## surface decomposition of CH3CH(CH3)NCH2* to CH3CH(CH3)NCH* + H* on the Al termination of NiAl(100)
optB88-vdW//rev-vdW-DF2 results
remark: not checked against measurements
reaction energy E_rxn, non-interacting separate adsorbates: -0.39 eV

## CNH* → CN* + H* on Ni/Si-terminated NiSi(111)
rev-vdW-DF2 results
remark: not checked against measurements
reaction energy E_rxn, non-interacting separate adsorbates: -0.26 eV

## Si(111) whose top-layer Si atoms each carry one Br, etch step (*Si)3SiBr + F(g) → Si-F-Si, with the radical bridging the two atoms whose bond has parted (F• breaking the Si-Si back bond), simulation cell with a 1.15 nm² cross-section parallel to the surface
RPBE//r²SCAN+rVV10 results
remark: not checked against measurements; its electronic state is in doubt
reaction energy from the separated reactants to the product: -1.82 eV

## the reaction Hf(N(CH3)2)2CpN* + H* → Hf(N(CH3)2)CpN* + HN(CH3)2* on Hf/N-terminated HfN(100)
optB88-vdW//rev-vdW-DF2 results
remark: this method puts whole depositions too far uphill
reaction energy E_rxn, non-interacting separate adsorbates: 0.42 eV

## otherwise clean GaAs(110), reaction CH3* + H* → CH4(g) (recombinative desorption) at two bonded surface atoms (Al-CH3 and As-H), 1.35 nm² cell
RPBE//r²SCAN+rVV10 results
remark: not checked against measurements
reaction energy with products at infinite separation: -0.39 eV
reaction energy to the adsorbed products, before desorption: -0.24 eV
E_des of the gaseous product: -0.15 eV

## the reaction NiCp(NO)* + H* → Ni(NO)* + CpH* on Al-terminated Ni2Al3(10-11)
optB88-vdW//rev-vdW-DF2 results
remark: this method puts whole depositions too far uphill; a ligand is bound by another atom than usual
reaction energy E_rxn, non-interacting separate adsorbates: -0.45 eV

## reaction SiH3CH3* → CH3* + SiH3* on Ni-terminated δ-Ni2Si(100) (axes b < a < c) precovered with 13.4 Si per nm², 1.05 nm² of surface per periodic cell
optB88-vdW//rev-vdW-DF2 results
remark: not checked against measurements; the surface itself rearranges
reaction energy E_rxn, non-interacting separate adsorbates: -1.17 eV

## the reaction CH3O* → CH3* + O* on Al/Cu-terminated θ-CuAl2(101)
optB88-vdW//rev-vdW-DF2 results
remark: not checked against measurements
reaction energy E_rxn, non-interacting separate adsorbates: -1.31 eV

## reaction Mo(OH)Cl4* + H* → MoCl4* + H2O* on Si-terminated Mo5Si3(110)
optB88-vdW//rev-vdW-DF2 results
remark: this method puts whole depositions too far uphill; a bond is so stretched that an adsorbate may be little more than its pieces
reaction energy E_rxn, non-interacting separate adsorbates: 0.64 eV

## amorphous Al2SiO5, reaction Al-O + HBr → Al-Br + H-O of one molecule with one Al-O bond, at one 1.75 Å bond picked as typical, with the attacked Al bonded to 4 O, and the leaving O to 3 Al at angles of 93° and 146° to the bond
rev-vdW-DF2 on r²SCAN+rVV10 geometries results
remark: the same calculation in r2SCAN+rVV10 missed its lab check on reaction energies; a learned potential made the glass; other bonds change too; the search is unsure in glasses with a metal; the molecule splits at another bond first
reaction energy relative to the gas-phase molecule and the pristine glass (negative = exothermic): 1.32 eV

## reaction Ir(C2H4)2(Cp)* → Ir(C2H4)(Cp)* + C2H4* on Si-terminated IrSi(011) (axes b < a < c)
rev-vdW-DF2 results
remark: this method puts whole depositions too far uphill
reaction energy E_rxn, non-interacting separate adsorbates: -0.96 eV

## cyclo[CH2CH2CH2CHCH]* → cyclo[CH2CH2CHCHCH]* + H* on Pt(111)
RPBE//rev-vdW-DF2 results
remark: not checked against measurements
reaction energy E_rxn, non-interacting separate adsorbates: 0.02 eV

## (0001) surface of β-Si3N4 terminated by NH2 (6.0 nm⁻²) and NH (6.0 nm⁻²), etch step (*N)2(*NH)Si(SH) + HCl(g) → (*N)2(*NH)SiCl + H2S(g) (HCl replacing SH), computational cell spanning 1.50 nm² in the surface plane
r²SCAN+rVV10 results
remark: not checked against measurements
reaction energy from separated reactants to separated products: -0.36 eV
E(adsorbed products) − E(separated reactants): -0.65 eV
desorption energy of the gas-phase product: 0.29 eV

## step SiH4* + F* -> SiH3* + HF* on Si-terminated tetragonal MoSi2(112) at 16.9 F per nm² precoverage, 1.24 nm² of surface per periodic cell
optB88-vdW//rev-vdW-DF2 results
remark: not checked against measurements; the surface itself rearranges; the layer rearranges into a higher form than its reference, and a lower one may exist; the layer has a lower arrangement that the search missed; may include a further rebuilding of the surface
reaction energy E_rxn, non-interacting separate adsorbates: 1.13 eV

## the reaction CH3CH2OH* → CH3CH2O* + H* on Mo(110) precovered with 1.7 C6H6 per nm², 1.75 nm² cell
rev-vdW-DF2 results
remark: not checked against measurements
reaction energy E_rxn, non-interacting separate adsorbates: -1.68 eV

## otherwise clean AlN(10-10) surface, reaction NH2* + H* → NH* + H2(g) (elimination from an adsorbed fragment; the group's H leaves with the other site's H) at two bonded surface atoms (Al-NH2 and N-H), cell cross-section 1.23 nm² parallel to the surface
rev-vdW-DF2//r²SCAN+rVV10 results
remark: not checked against measurements; the initial surface has a lower form; the surface rearranged as it relaxed
reaction energy to the separated products at the best site found: 3.66 eV

## hydroxylated rutile SnO2 (110) surface with terminal and bridging OH densities of 4.7 and 4.7 nm⁻² respectively, reaction O-H* + SiH3(NiPr2) → O-SiH3* + HNiPr2 (first ligand exchange), cell cross-section 1.29 nm² parallel to the surface
r²SCAN+rVV10 results
remark: not checked against measurements; other bonds change too; sensitive to the slab's thickness; the by-product is still bonded
reaction energy to the adsorbed product state, referenced to the separated reactants, before desorption: -0.65 eV
E_des of the gaseous product: -0.04 eV

## reaction HI* → H* + I* on Ir(111) precovered with 1.9 (MeCp) per nm², 1.61 nm² of surface per periodic cell
RPBE//rev-vdW-DF2 results
remark: not checked against measurements
reaction energy E_rxn, non-interacting separate adsorbates: -1.67 eV

## reaction SiH* → H* + Si* on Si-terminated Mo3Si(110) precovered with 14.8 Si per nm², 1.35 nm² of surface per periodic cell
rev-vdW-DF2 results
remark: not checked against measurements; an adsorbed state may be short-lived; the surface itself rearranges; the layer has a lower arrangement that the search missed
reaction energy E_rxn, non-interacting separate adsorbates: -0.06 eV

## Ge(110) whose top-layer Ge atoms each carry one H, etch step (*Ge)(*GeH)GeI2 + I(g) → (*GeH)GeI3 + *Ge• (I• breaking the Ge-Ge back bond; once the site has reacted with 1 HI), simulation cell with a 1.36 nm² cross-section parallel to the surface
r²SCAN+rVV10 results
remark: not checked against measurements; without the halogen atom's spin-orbit coupling
reaction energy from the separated reactants to the product: -2.10 eV

## amorphous SiO2 of low density, reaction Si-O + NH3 → Si-NH2 + H-O of one molecule with one Si-O bond, at one 1.63 Å bond picked as typical, with the attacked Si bonded to 4 O, and the leaving O to 2 Si at an angle of 127° to the bond
rev-vdW-DF2 on r²SCAN+rVV10 geometries results
remark: the same calculation in r2SCAN+rVV10 missed its lab check on reaction energies; the glass is a bond-switching model
reaction energy relative to the gas-phase molecule and the pristine glass (negative = exothermic): 0.95 eV

## β-Mo2N (001), clean surface, etch step *NH + HCl(g) → Cl (on 2 Mo) + *NH-H (HCl splitting its H-Cl bond; once the site has reacted with 1 HCl), simulation cell with a 1.44 nm² cross-section parallel to the surface
rev-vdW-DF2//r²SCAN+rVV10 results
remark: not checked against measurements; its electronic state is in doubt; r2SCAN+rVV10's magnetism here may be an artefact; the surface is metastable, as it has a lower form
reaction energy from the separated reactants to the product: -1.20 eV

## otherwise clean InN(10-10) surface, reaction GaCl2* → GaCl* + Cl* (decomposition of an adsorbed fragment; the group's Cl moves to a surface In atom that is three or more bonds from its site, and its Ga atom bonds to a surface N atom that is two bonds from its site) at two bonded surface atoms (In-H and N-GaCl2), cell cross-section 1.61 nm² parallel to the surface
r²SCAN+rVV10 results
remark: not checked against measurements; the initial surface has a lower form; the surface rearranged as it relaxed
reaction energy (negative = exothermic): -0.68 eV

## the reaction Si3H8* → SiH3SiHSiH3* + H* on Si-terminated NiSi2(111) precovered with 5.2 CH2CHCH2 per nm², 1.15 nm² cell
rev-vdW-DF2 results
remark: not checked against measurements; the surface itself rearranges; the layer has a lower arrangement that the search missed; the search may have missed a lower arrangement of the layer
reaction energy E_rxn, non-interacting separate adsorbates: 0.35 eV

## reaction Al(CH3CH(CH2)CH3)(MeCp)* → Al(CH3CH(CH2)CH3)* + (MeCp)* on Al-terminated D023-ZrAl3(110)
rev-vdW-DF2 results
remark: this method puts whole depositions too far uphill
reaction energy E_rxn, non-interacting separate adsorbates: -0.24 eV

## dissociation of adsorbed SiH4 into adsorbed SiH3 and H on the Nb-covered, Si-terminated NbSi2(10-12) surface (16.9 Nb nm⁻²), 1.53 nm² of surface per periodic cell
RPBE//rev-vdW-DF2 results
remark: not checked against measurements; the surface itself rearranges; the layer rearranges into a lower form than its reference; an adsorbed state may be short-lived; it may split as it lands; the layer is metastable
reaction energy E_rxn, non-interacting separate adsorbates: -0.69 eV

## H elimination from cyclo[C(CH3)(SiH2)CHCHCHCH]* to cyclo[C(CH3)(SiH)CHCHCHCH]* + H* on HfSi(210) with Si termination (axes b < c < a)
RPBE//rev-vdW-DF2 results
remark: not checked against measurements
reaction energy E_rxn, non-interacting separate adsorbates: -0.24 eV

## Y2O3 glass, reaction Y-O + NH3 → Y-NH2 + H-O of one molecule with one Y-O bond, site picked for a low product: 2.33 Å bond, attacked Y coordinated by 7 O, leaving O coordinated by 4 Y at 103°, 132°, 139° to the bond
r²SCAN+rVV10 results
remark: this method missed its lab check on reaction energies; a learned potential made the glass; other bonds change too; the search is unsure in glasses with a metal; includes a lasting rearrangement of the glass
reaction energy relative to the gas-phase molecule and the pristine glass (negative = exothermic): -0.62 eV

## HfSiO4 glass, reaction Hf-O + H2S → Hf-SH + H-O of one molecule with one Hf-O bond, single site chosen for a low-energy product: bond length 1.97 Å, Hf under attack with 6 O neighbors, departing O with 2 Hf neighbors and a bond angle of 107°
rev-vdW-DF2 on r²SCAN+rVV10 geometries results
remark: the same calculation in r2SCAN+rVV10 missed its lab check on reaction energies; a learned potential made the glass; other bonds change too; the search is unsure in glasses with a metal; the attacked bond doesn't fully break
reaction energy relative to the gas-phase molecule and the pristine glass (negative = exothermic): -0.87 eV

## surface reaction NO(ads) → N(ads) + O(ads) on Si/Ti-terminated Ti5Si3(0001)
rev-vdW-DF2 results
remark: not checked against measurements; the program warned about an electronic state; an adsorbed atom has sunk below the surface
reaction energy E_rxn, non-interacting separate adsorbates: -6.46 eV

## the reaction acac* + HI* → Hacac* + I* on Cu(111), Hacac: acetylacetone (enol), acac: acetylacetonate
RPBE//rev-vdW-DF2 results
remark: not checked against measurements
reaction energy E_rxn, non-interacting separate adsorbates: -1.85 eV

## a-SiOCN containing 11 at.% H (Si40O40N18C10H14 cell), reaction Si-C + HCl → Si-Cl + H-C of one molecule with one Si-C bond, for one typical 1.88 Å Si–C bond, with the attacked Si bonded to 2 O, 1 N and 1 C, and the leaving C to 4 Si at 105°, 111° and 122° to the bond
r²SCAN+rVV10 results
remark: this method missed its lab check on reaction energies; the glass is a bond-switching model
reaction energy relative to the gas-phase molecule and the pristine glass (negative = exothermic): 0.50 eV